Calculated properties

| compound | symmetry | method | ε_∞ (r2SCAN) | measured |
|---|---|---|---|---|
| Ca3(CN2)Te2 | C2/m | r2SCAN | 4.89 | - |
| CaO2 | Immm | r2SCAN | 3.06 | - |
| RbAlH2 | Pnma | r2SCAN | 4.97 | - |
| Ba4P2O | Cmce | r2SCAN | 7.08 | - |
| Tl2InBr3 | Cmcm | r2SCAN | 5.92 | - |
| KPdPS4 | P4_2/mnm | r2SCAN | 4.14 | - |
| rocksalt AgBr | Fm-3m | r2SCAN | 5.13 | electronic permittivity 4.68 |
| Li2SnSe3 | Cc | r2SCAN | 5.21 | - |
| Be4OF6 | P63mc | r2SCAN | 1.93 | - |
| CaMgSiO4 | P-1 | r2SCAN | 2.76 | - |
| CaAu2F12 | P-4m2 | r2SCAN | 2.55 | - |
| Ba4HfTi3O12 | R3m | r2SCAN | 4.95 | - |
| Ba2InS3Br | Amm2 | r2SCAN | 4.36 | - |
| RbClO3 | R3m | r2SCAN | 2.47 | - |
| tetragonal CsAuBr3 perovskite | I4/mmm | r2SCAN | 12.11 | - |
| BaHfV2O8 | C2/m | r2SCAN | 3.57 | - |